bare W(110), reaction MoOCl4 → MoOCl3* + Cl* at a full inhibitor layer of trimethoxy(propyl)silane (bound by Si(nPr)(OMe)3 → SiC5H13O2* + CH2O* + ½ H2; 2.0 per nm²), 1.48 nm² cell; rev-vdW-DF2//r2SCAN+rVV10 (remark: not checked against measurements; the adsorbed precursor is ionized, so this holds only at about one per cell; the inhibitors move aside, over an unknown barrier); activation energy E_a referenced to the adsorbed state 0.50 eV
heavily boron-doped SiGe (F-43m, 1.5×10²¹ dopant atoms/cm³ on 6.25% of the silicon sites), ordered-alloy model without spin-orbit coupling, periodic arrangement of neutral dopant atoms, undoped bulk r2SCAN cell dimensions; TASK on r2SCAN geometries (remark: not checked against measurements); no. of itinerant holes per dopant atom 1
bare AlN(10-10), band of the antisymmetric C-H stretch of CH3 bonded to Al and Si (one mode per cell) at the reacting site after the step SiMe3(NMe2) → SiMe3* + NMe2*, cell area 0.9 nm²; rev-vdW-DF2 (remark: the product may have lower forms); average interatomic distance in the bonds that stretch 1.112 Å
the reaction CCCHCHO* + O* → CCCHCO* + OH* on Cu(111); RPBE//rev-vdW-DF2 (remark: not checked against measurements); ΔE_rxn (species adsorbed separately) 0.41 eV
unsupported (110) nanosheet comprising 6 cationic layers of t-HfO₂ (P42/nmc), symmetry-constrained bare 2×1 slab, indexed to a 3.6 × 3.6 × 5.2 Å cell; one-shot HSE06 on r2SCAN+rVV10 orbitals and geometries (remark: not checked against measurements; keeps its phase only while its symmetry is held; the k-mesh can miss a band edge); E_vac − E_CBM(bulk) averaged over both faces 2.67 eV
N⁺ fragment ion production via e⁻ + CH₂CN → CH₂C + N⁺ + 2e⁻ in the gas phase, parent molecule: cyanomethyl radical; PBE0-D3(BJ)//ωB97X-D3(BJ) (remark: not checked against measurements); thermochemical threshold at 0 K 21.39 eV
trigonal yttrium oxyfluoride, yttrium-site indium; r2SCAN with HSE06 band edges (remark: a further charge may be stable); highest stable charge state 0.00 e; lower end of the stable charge-state range -2 e
gaseous WF4(NH2), name: amidotetrafluorotungsten; binary-encounter-Bethe (BEB) theory on Hartree-Fock orbitals with an ωB97M-V threshold (remark: not checked against measurements; Hartree-Fock's electronic state may differ from DFT's); total ionization cross section at an incident electron energy of 10 eV 0.0460 Å²; total ionization cross section at an incident electron energy of 12 eV 0.148 Å²; total ionization cross section at an incident electron energy of 15 eV 0.384 Å²; total ionization cross section at an incident electron energy of 20 eV 1.27 Å²; total ionization cross section at an incident electron energy of 30 eV 4.22 Å²; total ionization cross section at an incident electron energy of 50 eV 7.44 Å²
wurtzite AlN:Sc with 41.7% cation substitution and Sc columns running along the c axis, Al₂₈Sc₂₀N₄₈ cell relaxed to zero stress, spatially uniform P reversal passing through the layered hexagonal configuration; r2SCAN+rVV10 (remark: this method missed its lab check; real films switch at far lower fields); intrinsic coercive field from max. dE/dP along the path, forward switching 11.5 MV/cm; intrinsic E_c from the steepest slope of the path (backward) 11.5 MV/cm
amorphous InGaZnO_x (In/Ga/Zn molar ratio 2/2/1), O atom (bonded to 2 In and 1 Ga at 1.92 to 2.17 Å), quenched sample no. 6, free of defects; r2SCAN with semicore states (remark: such values missed their lab check; a learned potential made the glass); oxygen-17 quadrupolar coupling C_Q 4.86 MHz
4H-SiC(0001), with one H on each top Si atom, after adsorbing 6.1 H per nm², reaction 1/2 H2(g) → H(surface), 0.98 nm² surface cell; HSE06//r2SCAN+rVV10 (remark: r2SCAN+rVV10 missed its lab check on metals; a rebuilt layer, which a real surface needn't reach; on the hexagonally stacked one of this polytype's two terraces); average reaction energy from zero to this coverage 0.19 eV; average reaction energy from 4.1 per nm² to this coverage -0.26 eV
amorphous In-Ga-Zn oxide (In:Ga:Zn = 5:1:6), O atom (bonded to 1 Ga and 2 Zn; 3.41 Å from the defect) at an O vacancy holding one H (charge -1; as H on metal; the missing O was bonded to 4 In; nearest metals In at 1.7 Å, In at 2.2 Å, In at 2.3 Å, In at 2.6 Å and In at 3.7 Å); r2SCAN (remark: such values missed their lab check; a learned potential made the glass; it may ionize in a larger cell; metals trap two of the electrons, and in HSE06 such forms are almost never as stable as charge +1); oxygen-17 quadrupolar coupling C_Q 3.95 MHz; asymmetry parameter η of the electric field gradient tensor 0.64
the gas-phase reaction [Sc(OMe)3]2 → 2 Sc(OMe)3; CCSD(T)//PBE0-D3(BJ) (remark: not checked against measurements); dissociation enthalpy at 298 K 280.7 kJ mol⁻¹
amorphous TiO₂ with 4.1 OH/nm², bis(ethylbenzene)molybdenum adsorbed, lateral cell area 1.46 nm², under 10 Pa of gas; transition-state theory on HSE06-D3(BJ)//r2SCAN+rVV10 (remark: not checked against measurements; an electron probably moves on adsorption; one patch of a glass that a learned potential made; the adsorbed molecule is an ion); common logarithm of the fraction of sites occupied by the intact molecule at equilibrium at 250 °C, disregarding reactions 0.0
gas-phase transition state leading from HfCl₄ + SiH(OSiH₃)₃ to HfHCl₃ + SiCl(OSiH₃)₃, singlet path; second reactant: a molecular model of a hydride; surface modeled: silica; ωB97X-D3(BJ) (remark: another of the model's groups binds in the highest saddle, which may lie too low); magnitude of ν_imag 74 cm^-1; Hf–Si bond length (additional bond between the reactants) 2.83 Å; MBO of the extra Hf–Si bond between the two reactants 0.19; Hf–O bond length (additional bond between the reactants) 2.26 Å; MBO of the extra Hf–O bond between the two reactants 0.36; Hirshfeld group charge Q of the atoms originating from the first reactant -0.04 e
SiCH₃ adsorbate on TaSi₂(101̄2), Si-terminated; rev-vdW-DF2 (remark: this method missed its lab check); formation energy referenced to gas-phase CH₄, SiH₄ and H₂ -0.57 eV
L12 YPt3 in Pm-3m, r2SCAN structure; r2SCAN with spin–orbit coupling + Boltzmann transport with a constant relaxation time (remark: the same calculation in r2SCAN missed its lab check on Hall coefficients for a constant mean free path); ordinary Hall coefficient R_0 in the weak-field limit at 295 K (negative for electron-like carriers) 2.22 ×10⁻¹⁰ m³/C
amorphous In-Ga-Zn oxide (In:Ga:Zn = 1:1:2), In atom (with a share of the trapped electrons; neighbours O at 2.13, 2.13 and 2.26 Å; nearest metal Zn at 2.71 Å; 2.75 Å from the defect) at interstitial H (charge -1; as a hydroxyl; nearest metals In at 2.5 Å, In at 2.6 Å, In at 2.8 Å, Zn at 2.8 Å and Ga at 3.0 Å); LAK ΔSCF on r2SCAN geometries (remark: not checked against measurements; a learned potential made the glass; metals trap two of the electrons, and in HSE06 such forms are almost never as stable as charge +1; includes a lasting rearrangement of the glass; without the cell's charged background, about 0.2 eV higher per unit of positive charge); ΔBE(In 3d) relative to the In mean in the defect-free film -0.48 eV
pristine (001) facet of monoclinic-phase WO₃, ordered monolayer of the phosphonic acid C11H25O3P (R-PO(OH)2 → RPO3H* + H*, R = undecyl, H* on a surface anion); r2SCAN+rVV10 on rev-vdW-DF2 geometries (remark: not checked against measurements; a small difference, which magnifies errors; at one density or more, protons moved, so the layer isn't quite the equation's product); energy change per molecule added on taking the packing density from 1.84 to 3.69 per nm² (negative if energy is released) -2.9 eV
HfO2/SiO2 on Si(001) (model 2), Hf atom (bonded to 7 O at 2.00 to 2.41 Å; 0.5 Å into the amorphous SiO2 from the SiO2/HfO2 interface nearest the channel's upper face) in a stack; HSE06 (remark: one small model of the interface); Hf IAO charge (ground state) 1.65 e
near-interface oxygen vacancy in a-Al₂O₃/a-SiO₂, 1.2 Å into the amorphous Al2O3 from interface 1, total charge 0, reaction: the O vacancy + H2 → 2 H on its cations; RPBE (remark: one path at one site in one model; not checked against measurements); forward activation energy 0.47 eV; reverse reaction barrier 2.66 eV; reaction energy ΔE_r (E_FS − E_IS) -2.19 eV
gas-phase DEA channel Co(CO)₂(NO) + e⁻ → Co(CO)₂⁻ + NO; CCSD(T)//ωB97X-D3(BJ) (remark: not checked against measurements; some of this molecule's thresholds have a large triples correction; a ground state's spin is unsure); thermochemical threshold at 0 K 1.12 eV
Si(100)-(2×1):H,OH (one of each per dimer, OH at the same end of every dimer in a row), band of the bend of OH bonded to Si (2 modes per cell) at the reacting site before the step O-H* + MoO2Cl2 → O-MoO2Cl* + HCl, cell area 1.2 nm²; PBEsol; harmonic vibrational frequency (intensity-weighted average) 867 cm^-1
Ag in Fm-3m, W on Ag's site at the intrinsic stacking fault on (111); PBEsol on r2SCAN geometries (remark: not checked against measurements; this method finds another magnetic state); ΔE_seg (site adjacent to the fault plane, nearest position, negative = segregation favored) 0.094 eV; segregation energy at the lowest-energy site near the fault (negative = bound) 0.002 eV